Relaxed structures from a DFT study of interstitial Li at the P core of the Lomer edge dislocation in InP (F-43m)

They can include metastable forms and reference structures, such as a clean host or a free molecule. Learned potentials proposed many of the starting structures, and made any amorphous part.

The defect in the dipole's cell (In280LiP280, charge +1), relaxed in r2SCAN:
561
Lattice="20.6708 -20.9767 -2.0937 20.6722 20.9767 2.0832 0 0 16.707" pbc="T T T"
In 20.714 -18.747 0.016
P 22.87 -17.26 -0.009
P 18.729 -17.214 -0.012
In 21.262 -12.768 -0.003
In 25.397 -12.799 -0.004
In 17.205 -12.64 -0.002
In 13.128 -12.443 -0.004
P 23.347 -11.262 -0.006
P 27.555 -11.347 -0.007
P 19.282 -11.201 -0.004
P 11.018 -11.093 -0.003
P 15.229 -11.095 -0.004
In 8.952 -6.917 -0.002
In 13.092 -6.915 -0.003
In 17.188 -6.832 -0.004
In 21.2 -6.74 -0.005
In 25.354 -6.736 -0.007
In 29.576 -6.655 -0.007
In 33.797 -6.654 -0.011
P 11.021 -5.534 -0.002
P 6.932 -5.432 -0.001
P 15.111 -5.435 -0.004
P 19.126 -5.229 -0.005
P 23.237 -5.226 -0.006
P 27.413 -5.176 -0.007
P 35.975 -5.173 -0.008
P 31.689 -5.062 -0.007
In 9.66 -1.225 -0.001
In 12.398 -1.228 0
In 1.617 -0.762 0.041
In 5.745 -0.849 0.006
In 16.322 -0.849 -0.005
In 20.476 -0.768 -0.005
In 24.683 -0.736 -0.007
In 28.961 -0.646 -0.007
In 34.386 -0.649 -0.003
In 38.609 -0.739 0.071
P 20.237 -20.214 2.083
In 23.125 -15.781 2.085
In 19.003 -15.741 2.083
P 21.111 -14.251 2.082
P 25.281 -14.313 2.081
P 17.118 -14.082 2.083
In 19.295 -9.753 2.085
In 23.362 -9.758 2.083
In 27.546 -9.798 2.082
In 11.02 -9.688 2.085
In 15.216 -9.691 2.086
P 8.919 -8.322 2.086
P 13.12 -8.322 2.085
P 17.271 -8.254 2.085
P 25.451 -8.256 2.082
P 21.313 -8.22 2.083
P 29.62 -8.207 2.081
In 11.023 -4.126 2.087
In 7.07 -4.018 2.089
In 14.982 -4.018 2.085
In 18.897 -3.766 2.083
In 23.013 -3.739 2.082
In 27.256 -3.663 2.081
In 36.098 -3.674 2.09
In 31.675 -3.513 2.083
P 9.073 -2.574 2.086
P 12.974 -2.579 2.088
P 5.26 -2.278 2.09
P 16.79 -2.28 2.084
P 20.881 -2.222 2.083
P 25.044 -2.207 2.082
P 38.327 -2.232 2.115
P 29.358 -2.114 2.081
P 34.009 -2.118 2.084
In 8.515 2.009 2.089
In 13.544 2.004 2.085
In 4.228 2.187 2.098
In 17.833 2.179 2.083
In 22.011 2.212 2.083
In 26.101 2.251 2.082
In 37.274 2.265 2.092
In 29.912 2.763 2.082
In 33.464 2.765 2.082
P 11.024 3.208 2.086
P 6.467 3.613 2.088
P 15.586 3.61 2.084
P 19.855 3.716 2.083
P 23.984 3.766 2.083
P 27.806 4.073 2.081
P 35.57 4.081 2.081
P 31.689 4.477 2.081
In 8.944 8.01 2.086
In 13.099 8.006 2.085
In 17.318 8.169 2.084
In 21.453 8.199 2.083
In 25.507 8.329 2.082
In 29.581 8.532 2.081
P 11.022 9.606 2.085
P 15.16 9.626 2.085
P 19.367 9.711 2.084
P 23.431 9.773 2.083
P 27.48 9.88 2.081
In 25.532 14.141 2.083
In 17.352 14.227 2.086
In 21.521 14.223 2.084
P 19.478 15.737 2.098
P 23.589 15.749 2.087
In 20.708 -18.756 4.171
P 22.865 -17.261 4.171
P 18.73 -17.211 4.171
In 21.262 -12.773 4.171
In 25.395 -12.803 4.17
In 17.208 -12.646 4.172
In 13.127 -12.441 4.173
P 23.346 -11.264 4.17
P 27.553 -11.35 4.169
P 19.283 -11.203 4.172
P 11.018 -11.092 4.174
P 15.232 -11.099 4.173
In 8.952 -6.917 4.175
In 13.092 -6.915 4.173
In 17.188 -6.832 4.173
In 21.199 -6.74 4.171
In 25.354 -6.736 4.17
In 29.575 -6.654 4.17
In 33.794 -6.657 4.17
P 11.021 -5.534 4.175
P 6.933 -5.434 4.176
P 15.111 -5.435 4.173
P 19.126 -5.228 4.172
P 23.236 -5.225 4.171
P 27.412 -5.176 4.17
P 35.965 -5.183 4.174
P 31.687 -5.063 4.17
In 9.658 -1.225 4.175
In 12.396 -1.227 4.177
In 1.583 -0.763 4.186
In 5.737 -0.846 4.179
In 16.322 -0.849 4.172
In 20.475 -0.768 4.171
In 24.683 -0.735 4.17
In 38.697 -0.727 4.182
In 28.962 -0.645 4.17
In 34.408 -0.645 4.171
P 7.941 0.619 4.176
P 14.111 0.616 4.174
P 3.762 0.737 4.179
P 18.291 0.735 4.172
P 22.484 0.767 4.171
P 26.698 0.828 4.17
P 36.683 0.83 4.17
P 30.574 1.377 4.169
P 32.807 1.381 4.169
In 11.023 4.803 4.175
In 6.658 5.106 4.177
In 15.391 5.101 4.173
In 19.591 5.189 4.172
In 23.712 5.232 4.171
In 27.694 5.509 4.17
In 35.685 5.516 4.17
In 31.689 5.832 4.169
P 8.922 6.444 4.175
P 13.124 6.442 4.174
P 17.434 6.663 4.173
P 21.603 6.725 4.171
P 25.595 6.896 4.17
P 29.584 7.139 4.169
P 33.794 7.142 4.168
In 11.019 11.168 4.173
In 15.163 11.174 4.174
In 19.352 11.211 4.172
In 23.421 11.217 4.171
In 27.497 11.284 4.17
P 17.262 12.716 4.176
P 25.441 12.723 4.171
P 13.093 12.771 4.172
P 21.402 12.754 4.174
In 19.706 17.233 4.177
In 23.831 17.21 4.177
P 21.84 18.753 4.182
P 20.237 -20.214 6.26
In 23.125 -15.781 6.256
In 19.003 -15.741 6.26
P 21.111 -14.251 6.26
P 25.281 -14.313 6.259
P 17.118 -14.082 6.262
In 19.295 -9.753 6.259
In 23.362 -9.759 6.258
In 27.545 -9.798 6.257
In 11.02 -9.688 6.263
In 15.217 -9.691 6.259
P 8.92 -8.322 6.263
P 13.12 -8.322 6.261
P 17.271 -8.254 6.26
P 25.45 -8.257 6.258
P 21.313 -8.22 6.259
P 29.619 -8.208 6.257
In 11.023 -4.126 6.263
In 7.069 -4.017 6.264
In 14.982 -4.017 6.261
In 18.897 -3.765 6.26
In 23.013 -3.739 6.259
In 27.257 -3.663 6.258
In 36.115 -3.663 6.256
In 31.681 -3.511 6.257
P 9.073 -2.574 6.262
P 12.974 -2.578 6.265
P 5.259 -2.279 6.264
P 16.79 -2.28 6.261
P 20.881 -2.222 6.26
P 25.045 -2.207 6.259
P 38.34 -2.212 6.255
P 29.359 -2.115 6.258
P 34.016 -2.116 6.256
In 8.514 2.009 6.264
In 13.543 2.005 6.262
In 4.223 2.186 6.265
In 17.833 2.179 6.26
In 22.011 2.212 6.259
In 26.101 2.251 6.259
In 37.28 2.259 6.255
In 29.914 2.761 6.257
In 33.465 2.765 6.257
P 11.024 3.208 6.263
P 6.465 3.612 6.264
P 15.586 3.61 6.261
P 19.855 3.716 6.26
P 23.985 3.766 6.259
P 27.807 4.073 6.258
P 35.574 4.076 6.256
P 31.69 4.476 6.257
In 8.944 8.01 6.262
In 13.099 8.007 6.262
In 17.319 8.17 6.261
In 21.453 8.199 6.26
In 25.507 8.33 6.258
In 29.582 8.532 6.257
P 11.022 9.606 6.261
P 15.16 9.627 6.262
P 19.368 9.712 6.261
P 23.431 9.773 6.26
P 27.48 9.88 6.258
In 25.531 14.143 6.26
In 17.356 14.237 6.262
In 21.518 14.232 6.261
P 19.48 15.749 6.262
P 23.591 15.748 6.261
In 20.713 -18.747 8.327
In 21.262 -12.768 8.345
In 25.397 -12.799 8.344
In 17.205 -12.64 8.347
P 23.347 -11.262 8.347
P 27.555 -11.348 8.346
P 19.282 -11.201 8.348
P 15.229 -11.095 8.349
In 13.093 -6.916 8.35
In 17.188 -6.832 8.349
In 21.2 -6.74 8.347
In 25.354 -6.736 8.346
In 29.575 -6.654 8.345
In 33.794 -6.657 8.343
P 15.111 -5.435 8.35
P 19.126 -5.229 8.348
P 23.236 -5.226 8.347
P 27.412 -5.176 8.346
P 35.965 -5.183 8.338
P 31.687 -5.063 8.344
In 9.658 -1.225 8.35
In 1.583 -0.764 8.344
In 5.737 -0.846 8.35
In 16.322 -0.849 8.349
In 20.475 -0.768 8.348
In 24.683 -0.735 8.347
In 38.697 -0.727 8.328
In 28.962 -0.645 8.345
In 34.408 -0.645 8.341
P 14.111 0.616 8.35
P 18.291 0.735 8.348
P 22.484 0.767 8.348
P 26.698 0.828 8.347
P 36.683 0.83 8.341
P 30.574 1.377 8.345
P 32.807 1.381 8.344
In 15.391 5.101 8.349
In 19.591 5.189 8.348
In 23.712 5.232 8.348
In 27.694 5.508 8.345
In 35.685 5.516 8.342
In 31.689 5.832 8.345
P 17.434 6.663 8.349
P 21.603 6.725 8.348
P 25.595 6.896 8.347
P 29.584 7.139 8.346
P 33.794 7.142 8.344
In 15.164 11.176 8.35
In 19.352 11.213 8.349
In 23.42 11.219 8.347
In 27.497 11.283 8.347
P 17.263 12.719 8.349
P 25.442 12.722 8.347
P 21.401 12.755 8.348
In 19.704 17.237 8.349
In 23.827 17.211 8.348
P 21.839 18.754 8.348
P 22.87 -17.26 8.35
P 18.729 -17.214 8.355
In 13.128 -12.443 8.35
P 11.018 -11.093 8.351
In 8.952 -6.917 8.351
P 11.021 -5.534 8.351
P 6.933 -5.434 8.351
In 12.396 -1.227 8.353
P 7.941 0.619 8.352
P 3.763 0.737 8.351
In 11.023 4.803 8.35
In 6.658 5.106 8.351
P 8.922 6.444 8.351
P 13.124 6.442 8.35
In 11.017 11.165 8.351
P 13.09 12.766 8.35
P 20.222 -20.216 10.447
In 23.131 -15.767 10.428
In 18.999 -15.727 10.432
P 25.287 -14.308 10.434
P 21.111 -14.246 10.436
P 17.112 -14.075 10.436
In 19.295 -9.752 10.437
In 23.362 -9.758 10.435
In 27.546 -9.797 10.434
In 11.02 -9.688 10.439
In 15.216 -9.69 10.438
P 8.919 -8.322 10.44
P 13.12 -8.321 10.438
P 17.271 -8.253 10.438
P 25.451 -8.256 10.435
P 21.314 -8.219 10.436
P 29.62 -8.207 10.434
In 11.023 -4.127 10.439
In 7.07 -4.018 10.439
In 14.982 -4.018 10.438
In 18.897 -3.766 10.437
In 23.013 -3.74 10.435
In 27.256 -3.663 10.434
In 36.098 -3.674 10.422
In 31.675 -3.513 10.431
P 9.073 -2.574 10.438
P 12.974 -2.579 10.441
P 5.26 -2.278 10.438
P 16.79 -2.281 10.437
P 20.881 -2.222 10.436
P 25.044 -2.207 10.435
P 38.327 -2.232 10.394
P 29.358 -2.115 10.434
P 34.009 -2.117 10.428
In 8.515 2.009 10.438
In 13.544 2.004 10.438
In 4.229 2.187 10.432
In 17.833 2.179 10.437
In 22.011 2.212 10.436
In 26.101 2.251 10.435
In 37.274 2.265 10.418
In 29.912 2.763 10.432
In 33.464 2.765 10.431
P 11.024 3.208 10.439
P 6.467 3.613 10.439
P 15.586 3.61 10.438
P 19.854 3.716 10.437
P 23.984 3.766 10.436
P 27.806 4.073 10.434
P 35.57 4.081 10.431
P 31.689 4.477 10.433
In 8.944 8.01 10.44
In 13.099 8.007 10.438
In 17.319 8.17 10.437
In 21.453 8.199 10.436
In 25.507 8.329 10.435
In 29.582 8.532 10.434
P 11.022 9.606 10.44
P 15.16 9.627 10.438
P 19.368 9.712 10.437
P 23.431 9.773 10.435
P 27.48 9.88 10.435
In 25.531 14.143 10.434
In 17.356 14.237 10.437
In 21.518 14.232 10.435
P 19.48 15.749 10.435
P 23.591 15.748 10.435
In 38.609 -0.739 12.439
In 20.724 -18.676 12.525
P 18.713 -17.193 12.525
P 22.889 -17.24 12.524
In 21.262 -12.767 12.525
In 25.397 -12.798 12.524
In 17.205 -12.639 12.526
In 13.127 -12.442 12.527
P 23.348 -11.261 12.524
P 27.555 -11.347 12.523
P 19.282 -11.2 12.526
P 11.018 -11.092 12.528
P 15.229 -11.095 12.526
In 8.952 -6.917 12.528
In 13.092 -6.915 12.527
In 17.188 -6.832 12.526
In 21.2 -6.74 12.525
In 25.354 -6.736 12.523
In 29.576 -6.655 12.522
In 33.797 -6.654 12.524
P 11.02 -5.534 12.528
P 6.932 -5.433 12.528
P 15.111 -5.435 12.527
P 19.126 -5.229 12.525
P 23.237 -5.226 12.524
P 27.413 -5.175 12.523
P 35.975 -5.173 12.52
P 31.689 -5.062 12.521
In 9.66 -1.225 12.526
In 12.398 -1.228 12.53
In 1.617 -0.761 12.488
In 5.745 -0.849 12.523
In 16.322 -0.849 12.526
In 20.476 -0.768 12.525
In 24.683 -0.736 12.524
In 28.96 -0.646 12.522
In 34.386 -0.649 12.515
P 7.943 0.62 12.528
P 14.111 0.616 12.527
P 3.774 0.743 12.527
P 18.291 0.735 12.525
P 22.484 0.767 12.524
P 26.697 0.828 12.524
P 36.649 0.851 12.513
P 30.569 1.38 12.522
P 32.8 1.384 12.521
In 11.023 4.803 12.527
In 6.658 5.106 12.528
In 15.391 5.101 12.526
In 19.591 5.189 12.525
In 23.712 5.232 12.524
In 27.693 5.509 12.522
In 35.685 5.514 12.521
In 31.689 5.831 12.522
P 8.922 6.444 12.528
P 13.124 6.442 12.527
P 17.434 6.663 12.526
P 21.603 6.725 12.525
P 25.594 6.896 12.523
P 29.584 7.139 12.523
P 33.794 7.14 12.522
In 11.019 11.168 12.528
In 15.163 11.174 12.526
In 19.352 11.211 12.525
In 23.421 11.217 12.523
In 27.497 11.283 12.524
P 17.262 12.716 12.523
P 25.441 12.723 12.523
P 13.093 12.771 12.528
P 21.402 12.754 12.522
In 19.706 17.233 12.52
In 23.831 17.21 12.518
P 21.84 18.753 12.514
P 20.222 -20.216 14.603
In 23.131 -15.767 14.621
In 18.999 -15.727 14.619
P 25.287 -14.307 14.614
P 21.111 -14.246 14.613
P 17.112 -14.075 14.615
In 19.295 -9.752 14.615
In 23.362 -9.758 14.613
In 27.546 -9.797 14.612
In 11.02 -9.688 14.616
In 15.216 -9.69 14.615
P 8.919 -8.322 14.617
P 13.119 -8.321 14.615
P 17.271 -8.253 14.615
P 25.451 -8.256 14.612
P 21.314 -8.219 14.613
P 29.62 -8.207 14.611
In 11.023 -4.126 14.616
In 7.076 -4.019 14.617
In 14.982 -4.018 14.615
In 18.898 -3.766 14.614
In 23.014 -3.74 14.613
In 27.258 -3.663 14.611
In 36.111 -3.667 14.61
In 31.678 -3.517 14.61
P 9.074 -2.572 14.616
P 12.974 -2.578 14.618
P 5.267 -2.273 14.618
P 16.79 -2.281 14.614
P 20.881 -2.222 14.613
P 25.045 -2.207 14.612
P 38.389 -2.176 14.609
P 29.361 -2.114 14.611
P 34.021 -2.113 14.61
Li 40.672 -0.665 14.608
In 8.516 2.008 14.617
In 13.544 2.004 14.615
In 4.231 2.185 14.618
In 17.833 2.179 14.614
In 22.011 2.212 14.613
In 26.1 2.251 14.612
In 37.276 2.255 14.609
In 29.911 2.764 14.611
In 33.463 2.764 14.61
P 11.023 3.208 14.616
P 6.467 3.612 14.617
P 15.586 3.61 14.615
P 19.854 3.716 14.614
P 23.984 3.766 14.613
P 27.805 4.074 14.611
P 35.573 4.075 14.61
P 31.689 4.476 14.61
In 8.944 8.01 14.616
In 13.099 8.006 14.615
In 17.318 8.169 14.614
In 21.453 8.199 14.613
In 25.507 8.329 14.612
In 29.581 8.532 14.611
P 11.022 9.606 14.616
P 15.16 9.626 14.614
P 19.367 9.711 14.613
P 23.431 9.773 14.612
P 27.48 9.88 14.612
In 25.532 14.141 14.611
In 17.352 14.227 14.612
In 21.521 14.223 14.612
P 19.478 15.738 14.6
P 23.589 15.749 14.608
P 7.943 0.62 16.707
P 14.111 0.616 16.704
P 3.774 0.743 16.71
P 18.291 0.735 16.702
P 22.484 0.767 16.701
P 26.697 0.828 16.7
P 36.649 0.851 16.704
P 30.569 1.38 16.699
P 32.8 1.384 16.699
In 11.023 4.803 16.705
In 6.658 5.106 16.707
In 15.391 5.101 16.703
In 19.591 5.189 16.702
In 23.712 5.231 16.701
In 27.693 5.509 16.7
In 35.685 5.514 16.698
In 31.689 5.831 16.699
P 8.922 6.444 16.705
P 13.124 6.441 16.704
P 17.434 6.663 16.703
P 21.603 6.725 16.702
P 25.594 6.896 16.7
P 29.584 7.139 16.7
P 33.794 7.14 16.698
In 11.018 11.167 16.704
In 15.163 11.172 16.703
In 19.352 11.209 16.702
In 23.422 11.217 16.701
In 27.497 11.284 16.7
P 17.262 12.716 16.703
P 25.441 12.724 16.701
P 13.093 12.77 16.704
P 21.401 12.753 16.702
In 19.707 17.171 16.702
In 23.872 17.183 16.701
P 21.868 18.741 16.701
